Computed values

## Co3Pd2Si5 [P4/mmm, #123]
r2SCAN results
DOS near EF (about ±0.2 eV): 0.698 states/eV per atom
arithmetic mean of the Voigt and Reuss shear moduli: 29.44 GPa
Young's modulus (Voigt–Reuss–Hill average): 84.25 GPa
C11: 244.6 GPa
C12: 186.8 GPa
C13: 178.5 GPa